Q: What does MACE-MPA-0 (machine-learned potential) give for KRbSn2S3 [R-3m]?
A: The formation enthalpy is -0.73 eV atom⁻¹.

Task: estimate the DFT (PBEsol) result for the neutral Zn_In defect in Au2Zn2In [I4/mmm] (pure-element reservoirs, 25-atom supercell).
Answer: E_f 0.38 eV

Q: What does AM05 give for ordered Hf0.75Zr0.25SeH2 [R3m]?
A: The atomic volume is 11.7 Å³ per atom.

Task: estimate the DFT (r2SCAN) result for Li substituting for Sn in RhSn2 [I4/mcm] (1 in 16).
Answer: lattice constant a 6.429 Å, c lattice constant 5.673 Å, average of the 15 shortest interatomic distances from the doping site 3.204 Å and lattice volume change on a per-atom basis -0.821 %

Task: estimate the DFT-LDA result for the Pb_Sb defect in In3SbTe6 [P21/m] (1 of 4 replaced).
Answer: substitutional energy -0.52 eV

Q: What does MACE-MPA-0 (machine-learned potential) give for CsKUBr6 [F-43m]?
A: The max. Γ phonon freq. (computed cell) is 184.9 cm⁻¹.

Task: estimate the DFT (r2SCAN) result for the Ta_Pb defect in PbO2 [Pnma] (1 of 8 replaced).
Answer: density of states N(E) averaged over approximately EF ± 0.4 eV 0.080 states/eV per atom

Q: What does GAM give for the neutral V_S defect (next to 1 Ag and 3 Ti) in Ti3Ag3S8 [R-3m] (pure-element reservoirs, 28-atom supercell) (remark: doubtful: it includes the strain energy of another functional's geometry)?
A: The E_f is 1.60 eV.